Simulation summary

When a Pd_i center in 2H-WSe2 (P6_3/mmc) is calculated with r2SCAN+rVV10, the distance from the Pd atom to its nearest neighbour, Se (charge 0) is 2.33 Å.